## wurtzite AlN, Al vacancy next to Ga replacing Al (V_Al–Ga_Al), spin state with total moment 2 μB for defect charge +1 and 3 μB for defect charge 0
DFT-r2SCAN results
remark: may be a broken-symmetry spin state; such values missed their lab check
emission width at 0 K (electron capture at charge +1): 0.43 eV

## 4H-SiC, Si vacancy next to vanadium replacing Si, first defect on the hexagonal (h) and second on the cubic (k) Si site, net magnetic moment 2 μB when the charge is -1 and 1 μB when it is -2
DFT-r2SCAN results
remark: the spin is unsure; such values missed their lab check
emission width at 0 K (hole capture at charge -2): 0.33 eV

## c-Si, Si self-interstitial next to substitutional Zn (Si_i–Zn_Si), spin state with total moment 1 μB for defect charge +1 and 0 μB for defect charge 0
DFT-r2SCAN results
remark: it has rearranged away from the named sites; such values missed their lab check
emission width at 0 K (electron capture at charge +1): 0.04 eV
emission width at 0 K (hole capture at charge 0): 0.04 eV

## monoclinic HfO2, Ta replacing Hf next to Ba replacing Hf (Ta_Hf–Ba_Hf), spin state with total moment 0 μB for defect charge -1 and 1 μB for defect charge -2
HISS results
remark: the host also self-traps holes; such values missed their lab check
emission width at 0 K (hole capture at charge -2): 0.51 eV

## alpha-Al2O3 (space group R-3c), interstitial W, net spin 1 μB at charge +3 and 2 μB at charge +2, in a metastable form at charge +3
DFT-r2SCAN results
remark: one charge is never the lowest (negative U); the same atoms are lower as another defect; such values missed their lab check
emission width at 0 K (electron capture at charge +3): 0.75 eV
emission width at 0 K (hole capture at charge +2): 0.73 eV